Task: estimate the MACE-MPA-0 (machine-learned potential) result for Ac1 H1 O2 (#11).
Answer: shear modulus (Hill average) 32.59 GPa, Young's modulus (Hill average) 85.87 GPa, Poisson's ratio (Hill average) 0.317, longitudinal speed of sound in a polycrystal 4.147 km/s, transverse speed of sound in a polycrystal 2.145 km/s and elastic Debye temperature 288.4 K

Task: estimate the MACE-MPA-0 (machine-learned potential) result for Hf3Mo2Pd (Cmmm).
Answer: shear modulus (Hill average) 57.80 GPa, Young's modulus (Hill average) 154.4 GPa, Poisson's ratio (Hill average) 0.336, longitudinal speed of sound in a polycrystal 4.298 km/s, transverse speed of sound in a polycrystal 2.139 km/s and elastic Debye temperature 271.3 K

Q: What does PET-OMat-S (machine-learned potential) give for Al2 Ru3 Ti1 (#164)?
A: The shear modulus (Hill average) is 91.22 GPa, the Young's modulus (Hill average) is 237.3 GPa, the elastic constant C11 is 321.2 GPa, the elastic constant C12 is 137.2 GPa, the elastic constant C13 is 135.5 GPa and the elastic constant C33 is 328.3 GPa.

Task: estimate the SevenNet-0 (machine-learned potential) result for Mo1 Ti3 Zn2 (#65).
Answer: shear modulus (Hill average) 18.52 GPa, Young's modulus (Hill average) 53.23 GPa, Poisson's ratio (Hill average) 0.437, longitudinal speed of sound in a polycrystal 5.041 km/s, transverse speed of sound in a polycrystal 1.687 km/s and elastic Debye temperature 228.0 K

Q: What does rVV10 give for Cl6 Cu2 Sn1 (#148)?
A: The shear modulus (Hill average) is 9.24 GPa, the Young's modulus (Hill average) is 24.12 GPa, the elastic constant C11 is 46.00 GPa, the elastic constant C12 is 18.03 GPa and the elastic constant C13 is 8.59 GPa.

Task: estimate the PET-OMAD-S (machine-learned potential) result for Pd7InSb2As2 (C2/m).
Answer: shear modulus (Hill average) 32.08 GPa, Young's modulus (Hill average) 87.92 GPa, Poisson's ratio (Hill average) 0.370, longitudinal speed of sound in a polycrystal 4.126 km/s, transverse speed of sound in a polycrystal 1.873 km/s and elastic Debye temperature 235.8 K

Task: estimate the PET-OMat-S (machine-learned potential) result for Ge1 Pb1 Si4 Sn6 (#21).
Answer: shear modulus (Hill average) 27.45 GPa, Young's modulus (Hill average) 68.48 GPa, highest zone-centre vibration of the computed cell 317.8 cm⁻¹, energy of mixing from Sn3GeSi2 and Sn3PbSi2 in the I-4m2 structure 7.360 meV/atom, Poisson's ratio (Hill average) 0.247 and longitudinal speed of sound in a polycrystal 4.014 km/s

Task: estimate the Stillinger-Weber (force field) result for S2 Te1 Zn3 (#186).
Answer: shear modulus (Hill average) 36.93 GPa, Young's modulus (Hill average) 99.25 GPa, elastic constant C11 188.5 GPa, elastic constant C12 96.92 GPa, elastic constant C13 69.07 GPa and elastic constant C33 131.3 GPa

Q: What does MACE-MPA-0 (machine-learned potential) give for Co2 Ge2 Zr1 (#139)?
A: The shear modulus (Hill average) is 73.51 GPa, the Young's modulus (Hill average) is 193.8 GPa, the elastic constant C11 is 234.1 GPa, the elastic constant C12 is 119.2 GPa, the elastic constant C13 is 156.3 GPa and the elastic constant C33 is 294.9 GPa.

Task: estimate the MACE-MPA-0 (machine-learned potential) result for Ge1 Ir1 Ti1 (#187).
Answer: shear modulus (Hill average) 67.04 GPa, Young's modulus (Hill average) 180.9 GPa, elastic constant C11 367.0 GPa, elastic constant C12 249.2 GPa, elastic constant C13 77.08 GPa and elastic constant C33 311.8 GPa

Task: estimate the MACE-MPA-0 (machine-learned potential) result for CoPt8 (I4/mmm).
Answer: shear modulus (Hill average) 70.91 GPa, Young's modulus (Hill average) 194.7 GPa, elastic constant C11 356.9 GPa, elastic constant C12 183.7 GPa, elastic constant C13 224.5 GPa and elastic constant C33 316.9 GPa

Task: estimate the PBEsol result for Au1 H2 Li1 (#166).
Answer: shear modulus (Hill average) 22.16 GPa, Young's modulus (Hill average) 56.68 GPa, elastic constant C11 65.52 GPa, elastic constant C12 30.15 GPa, elastic constant C13 23.02 GPa and elastic constant C33 106.0 GPa

Q: What does PET-OMAD-S (machine-learned potential) give for Ag2 Ge1 S1 Te2 (#36)?
A: The shear modulus (Hill average) is 13.88 GPa, the Young's modulus (Hill average) is 37.81 GPa, the Poisson's ratio (Hill average) is 0.363, the longitudinal speed of sound in a polycrystal is 3.297 km/s, the transverse speed of sound in a polycrystal is 1.531 km/s and the elastic Debye temperature is 171.3 K.

Q: What does EAM (force field) give for Cu2 Ni1 Ti5 (#139)?
A: The shear modulus (Hill average) is 30.44 GPa, the Young's modulus (Hill average) is 83.70 GPa, the highest zone-centre vibration of the computed cell is 350.1 cm⁻¹, the Poisson's ratio (Hill average) is 0.375, the longitudinal speed of sound in a polycrystal is 5.158 km/s and the transverse speed of sound in a polycrystal is 2.308 km/s.

Task: estimate the PET-MAD-S 1.6 (machine-learned potential) result for Al4 Pt1 Ru3 (#166).
Answer: shear modulus (Hill average) 118.7 GPa, Young's modulus (Hill average) 297.9 GPa, elastic constant C11 362.2 GPa, elastic constant C12 125.4 GPa, elastic constant C13 119.4 GPa and elastic constant C33 368.9 GPa

Q: What does r²SCAN give for Sr4Ca4SiGe3 (I4mm) (remark: doubtful: the differences between the cells may be largely numerical noise or rounding)?
A: The shear modulus (Hill average) is 20.12 GPa and the Young's modulus (Hill average) is 50.36 GPa.